{"compound": "MgScCl4", "space_group": "P3m1, trigonal", "method": "r²SCAN+rVV10", "volume [Å³/atom]": 22.0}
{"compound": "Y2NbS5", "space_group": "Pnma, orthorhombic", "method": "r²SCAN+rVV10", "electronic DOS g(EF) [per eV per atom]": 0.19}
{"compound": "LiNbO3-type FeInO3", "space_group": "R3c", "system": "transition: Néel", "method": "HSE06 fit to orders", "Néel temperature in the mean-field approximation from a fit to HSE06 energies of magnetic configurations [K]": 569, "θCW (HSE06, fit to magnetic configurations) [K]": -611, "magnon band width W_mag (HSE06 fit to spin configurations) [meV]": 59, "magnon speed from a fit to HSE06 energies of magnetic configurations [km/s]": 20.8}
{"compound": "Sr6(O2)7", "space_group": "P21/c, monoclinic", "method": "r2SCAN meta-GGA", "formation enthalpy [eV per atom]": -1.88}
{"compound": "Pt4Si", "space_group": "P4/mmm, tetragonal", "method": "r2SCAN meta-GGA", "volume [Å³/atom]": 15.4}
{"compound": "La2YTi2N6", "space_group": "I4/mmm, tetragonal", "method": "r2SCAN meta-GGA", "remark": "the magnetic order is undecided", "magnetization M [μ_B/atom]": 0.05}
{"compound": "MgTe", "space_group": "Fm-3m", "method": "r²SCAN+rVV10", "bulk modulus [GPa]": 52}
{"compound": "In2RuMoSe6", "space_group": "P-1, triclinic", "method": "r²SCAN+rVV10", "volume [Å³/atom]": 25.3}
{"compound": "orthorhombic MnGeN2", "method": "derived from the RPA on the volume (on r²SCAN's orbitals)", "density (RPA) [g/cm3]": 5.37, "experiment": "density = 5.388 g/cm³ (MgGeN2 type, orthorhombic, calculated from unit cell)"}
{"compound": "Pd4Zn3", "space_group": "R-3", "method": "r2SCAN meta-GGA", "formation enthalpy [eV per atom]": -0.53}
{"compound": "BaZn4O5", "space_group": "Amm2", "method": "r2SCAN meta-GGA", "magnetization M [μ_B/atom]": 0.00}
{"compound": "Ba5CuC2O2", "space_group": "Pm", "method": "r2SCAN meta-GGA", "volume [Å³/atom]": 29.1}